Calculated properties

Compound	Space group	Functional	Result
BaSrNiCu	R3m, no. 160	r²SCAN+rVV10	mean net atomic charge of Ba from Bader analysis 0.85 e; mean net atomic charge of Sr from Bader analysis 0.82 e; mean net atomic charge of Ni from Bader analysis -0.90 e; mean net atomic charge of Cu from Bader analysis -0.77 e
SrCoPdGe2	I-4m2, no. 119	r2SCAN	minimum Co–Ge interatomic distance 2.45 Å; minimum Pd–Ge interatomic distance 2.45 Å; minimum Sr–Ge interatomic distance 3.32 Å
Na6O(SO4)2	Fm-3m, no. 225	r2SCAN	Pugh's ductility index (B/G) 2.03; P-wave velocity VP 5.60 km s⁻¹; vt 3.05 km s⁻¹; vm 3.40 km s⁻¹; Debye temperature TD 430 K; κ_min 1.2 W/m-K
RhSnS4	C2/m	r²SCAN+rVV10	interband ε2 at 3 eV 14; interband ε2 at 5 eV 7.3
CsKRhF6	P312, no. 149	r2SCAN	average rhodium spin moment with its induced spin polarisation included 1 Bohr magnetons
Ti4SbN2S	P-6m2	r2SCAN	interband ε2 at 3 eV 8.8; interband ε2 at 5 eV 9.8
BaAg2Ga	R-3m, no. 166	r2SCAN	volume-specific absorption cross-section σ_abs/V of a small sphere in H₂O (400–700 nm) 36 μm²/μm³; volume-specific absorption cross-section σ_abs/V of a small sphere in H₂O (700–1350 nm) 4.9 μm²/μm³
ScPt9Sb2	P4/mmm, no. 123	r2SCAN	bulk resistivity times mean free path along the axis where the product is largest 40.7 ×10⁻¹⁶ Ω m²